Calculated properties

Within PBEsol, orthorhombic TiSiO₄ (Cmmm, no. 65) is found to have a calculated lowest direct band-gap energy E_dir of 1.076 eV.
hexagonal Sc₂GaAlO₆ (P6̄m2, no. 187) was studied in PBEsol, where its calculated lowest direct band-gap energy E_dir equals 3.368 eV.
Mo2S3Se (P3m1) was studied in GFN1-xTB (tight binding) (remark: doubtful: it relaxed to a cell whose proportions differ from the given one's by over 8%), where its calculated lowest direct band-gap energy E_dir equals 0.940 eV.
Within HSE06@PBE, beta-H₂CdO₂ (-1% biaxial strain in the (0001) plane) is found to have a calculated lowest direct band-gap energy E_dir of 3.763 eV.